[r2SCAN-D4//ωB97X-D3(BJ)] gas-phase ion-pair formation e⁻ + Si(tBu)F3 → SiF3⁻ + tBu⁺ + e⁻ (remark: not checked against measurements): 0 K thermochemical limit for the reaction = 8.15 eV
[r2SCAN] C at the coincidence interface of Al(111) with Al2-terminated α-Al2O3(0001), solute coverage 1 atom per 0.83 nm², 3:1 coincidence cell, 30° rotation, Al₂O₃ strained 2.8% and 2.8% (remark: not checked against measurements; an idealized interface, with no sites tried inside the Al2O3; the interface's composition is only metastable; a lower, rearranged form isn't counted; the fracture surfaces are metastable; the conductor would break within itself first; the functionals rank two forms differently): surface segregation energy of an interstitial solute from bulk Al onto the Al₂O₃ fracture surface (< 0 when bound) = -0.73 eV
[r2SCAN+rVV10//rev-vdW-DF2] reaction Ru(cyclo[CH2CHCHCHCHCH])(C6H6)* → Ru(C6H6)* + cyclo[CH2CHCHCHCHCH]* on Ru/Si-terminated CsCl-type RuSi(110) (remark: this method puts whole depositions too far uphill): reaction energy relative to isolated adsorbed species, without coadsorbate interactions = -1.41 eV
[r2SCAN+rVV10] w-GaN with 12.5% O on the anion sublattice and 4.17% compensating vacancies on the cation sublattice, fully relaxed Ga₄₆N₄₂O₆ supercell (remark: not checked against measurements): a-axis lattice parameter = 3.175 Å, c = 5.165 Å
[scalar-relativistic LDA] Ne + Zr system (two neutral atoms in free space), lowest state found, referenced to the free atoms (remark: not checked against measurements): potential energy of interaction with the atoms 1.1 Å apart = 42.36 eV, potential energy of interaction with the atoms 1.2 Å apart = 27.78 eV, potential energy of interaction with the atoms 1.3 Å apart = 18.00 eV, potential energy of interaction with the atoms 1.4 Å apart = 11.52 eV, potential energy of interaction with the atoms 1.5 Å apart = 7.302 eV, potential energy of interaction with the atoms 1.6 Å apart = 4.621 eV
[rev-vdW-DF2] adsorbed CCO on Cu(111): total net Bader charge summed over the adsorbate atoms = -0.63 e, adsorption-induced work function change at a coverage of one adsorbate per 0.9 nm² = 0.42 eV, top harmonic vibrational frequency of the adsorbed species = 2073 cm-1
[B2GP-PLYP-D3(BJ)//ωB97X-D3(BJ)] loss of Br⁻ from WBr₅ on gas-phase electron attachment to leave neutral WBr₄ (remark: not checked against measurements): 0 K thermochemical limit for the reaction = -0.96 eV
[r2SCAN-D4/SMD//B3LYP-D4 with no outer waters] aqueous conversion of [Ti(C4H5O4)(OH)3(H2O)] (distorted octahedral, singlet, ligand bound by 2 carboxyl O, protonated at carboxyl O) to [Ti(C4H4O4)(OH)2(H2O)] (trigonal bipyramidal, singlet, ligand bound by 2 carboxyl O), balanced by liquid water; ligand, in any protonation state: succinate (remark: not checked against measurements): standard ΔG at 25 °C = 17.8 kJ mol⁻¹
[r2SCAN+rVV10//rev-vdW-DF2] dissociation step *CHNH₂ → *NH₂ + *CH on the (111) facet of Al₃Sc terminated by both Al and Sc (remark: not checked against measurements): reaction energy relative to isolated adsorbed species, without coadsorbate interactions = -0.54 eV
[PBEsol] anatase TiO2, (001) film clamped to the lattice of LaNiO3, space group I41/amd, the ideal anatase cell's axes a ≤ b (remark: the same calculation in r2SCAN+rVV10 missed its lab check; r2SCAN+rVV10 missed a lab check of how strain shifts anatase's soft mode): soft-mode frequency (E ∥ a) = 209 cm-1, b-axis soft-mode frequency = 209 cm-1, ω_soft (E ∥ c) = 331 cm-1, soft-mode fraction of the ionic dielectric constant along a = 0.88, relative contribution of the soft mode to the lattice dielectric constant along b = 0.88, relative contribution of the soft mode to the lattice dielectric constant along c = 1
[B2GP-PLYP-D3(BJ)//ωB97X-D3(BJ)] loss of Cl⁻ from IrClBr₂ on gas-phase electron attachment to leave neutral IrBr₂ (remark: not checked against measurements): 0 K thermochemical limit for the reaction = -0.89 eV
[PBEsol (partly with r2SCAN force constants) + T-matrix and Boltzmann transport] MgO (Fm-3m), Hf on Mg's site, charge +2, no free-carrier scattering, 1e20 defects/cm³ (remark: the same calculation in r2SCAN missed its lab check on dopants that give free carriers; the defect's scattering is probably a little low): reduction in lattice thermal conductivity at 300 K = 35 %, thermal resistivity increment ΔW (300 K) = 9.8 m K/kW